Simulation summary

GaN (gallium nitride), substitutional manganese impurity at the gallium site (MnGa), charge -1, spin 5/2, about C3v symmetry, nucleus: Ga with 4 N at 1.90 to 1.96 Å, 3.19 Å from the atom with the most spin, mean of 6 alike by DD-PBE0 on HSE06 geometries (remark: the isotropic part lacks core polarization) -> isotropic hyperfine parameter a(⁶⁹Ga) 9.08 MHz, anisotropic part (A∥ − a<sub>iso</sub>)/2 of the ⁶⁹Ga hyperfine interaction 0.56 MHz